Calculations on Cd2TaN3 (Cmc21) with r2SCAN yield a magnetization M of 0.00 Bohr magnetons per atom.

With r2SCAN, we obtain for Ni29Al5P5 (Pmmm) an incompressibility of 206 GPa.

Calculations on a (10-14)-oriented surface of Th2NS (R-3m) with r2SCAN yield a work function φ of 2.02 eV.

Calculations on CaCuGa (Pnma) with PBEsol yield a magnetization M of 0.00 Bohr magnetons per atom.